Al atom dissolved interstitially in amorphous SiOCN with 11% H content, mean over cells' lowest sites | r²SCAN (remark: not checked against measurements; the glass is a bond-switching model) | (3+/+) charge transition level above the VBM 0.38 eV | (+/0) charge transition level above the VBM 2.72 eV